Calculated properties

Task: estimate the r2SCAN meta-GGA result for tetragonal CuHgO4Ra2 (P4/mmm, #123).
Answer: enthalpy of formation -1.73 eV/atom

Task: estimate the r2SCAN meta-GGA result for Rb3KZn2F9 (P-3m1).
Answer: enthalpy of formation -2.68 eV/atom

Q: What does r2SCAN meta-GGA give for tetragonal BiRh4Sb3Sr2 (P-4m2, #115)?
A: The enthalpy of formation is -0.70 eV/atom.

Q: What does r2SCAN+rVV10 give for tetragonal La5OP4 (I4, #79)?
A: The enthalpy of formation is -2.03 eV/atom.

Q: What does r2SCAN meta-GGA give for tetragonal NiRhSc2 (P4/mmm, #123)?
A: The enthalpy of formation is -0.76 eV/atom.

Task: estimate the r2SCAN meta-GGA result for monoclinic MgPd3Pt6 (P21/m, #11).
Answer: enthalpy of formation -0.25 eV/atom

Task: estimate the r2SCAN meta-GGA result for orthorhombic InY5 (Cmmm, #65).
Answer: enthalpy of formation -0.18 eV/atom

Q: What does r2SCAN meta-GGA give for rhombohedral AgNiTe2 (R-3m, #166)?
A: The enthalpy of formation is -0.09 eV/atom.

Q: What does r2SCAN meta-GGA give for tetragonal Ga4Rh5Zn (P4/mmm, #123)?
A: The enthalpy of formation is -0.72 eV/atom.

Q: What does r2SCAN meta-GGA give for Sr5Zn2Ga (I4/mcm)?
A: The enthalpy of formation is -0.22 eV/atom.

Q: What does r2SCAN meta-GGA give for orthorhombic CMn3P (Cmcm, #63)?
A: The enthalpy of formation is -0.31 eV/atom.

Q: What does r2SCAN meta-GGA give for tetragonal Ga2Pd2Sm (I4/mmm, #139)?
A: The enthalpy of formation is -0.83 eV/atom.

Q: What does r2SCAN+rVV10 give for orthorhombic BaBi3In (Pmn21, #31)?
A: The enthalpy of formation is -0.40 eV/atom.

Task: estimate the r2SCAN+U result for trigonal F9Ni2PbTl3 (P-3m1, #164).
Answer: enthalpy of formation -2.20 eV/atom

Task: estimate the r2SCAN meta-GGA result for orthorhombic Ca2GaNi9 (Cmmm, #65).
Answer: enthalpy of formation -0.17 eV/atom

Q: What does r2SCAN meta-GGA give for double perovskite Ba2MoO6Zn?
A: The enthalpy of formation is -2.59 eV/atom.